{"formula": "tetragonal intermetallic RhCu8", "sg": "I4/mmm", "xc": "r2SCAN, quasi-harmonic to first order", "mean Grüneisen parameter at 300 K by r2SCAN": 2.09, "thermal pressure coefficient at 300 K by r2SCAN [MPa/K]": 6.99}
{"formula": "orthorhombic rhodium indium arsenide Rh4InAs3", "sg": "Imm2", "xc": "r2SCAN, quasi-harmonic to first order", "mean Grüneisen parameter at 300 K by r2SCAN": 1.98, "thermal pressure coefficient at 300 K by r2SCAN [MPa/K]": 4.75}